Computed values

| Compound | Space group | Method | Result |
|---|---|---|---|
| VLuO₃ perovskite | - | r2SCAN+U | calculated Kane energy EP of the lowest direct interband transition 0.04 eV; calculated energy of the absorption threshold above the fundamental gap 0.09 eV; Δn(589 nm) 0.340; refractive index n (λ = 589 nm) 1.96 |
| delta-WN(101̄0) surface | P6̄m2 | r2SCAN | specific surface energy 1.5 J/m2 |
| Cs6ScS4 | P63mc | r2SCAN+rVV10, for the best-conducting or the mean polarisation | threshold energy for interband transitions to give ε″ = 1 (most conductive or averaged polarisation) 0.89 eV; lowest plasmon energy for the electric field along the most conductive direction or averaged over directions 0.46 eV |
| Ni₁₃Fe₃(100) surface | Im3̄m | r2SCAN | specific surface energy 2.6 J/m2 |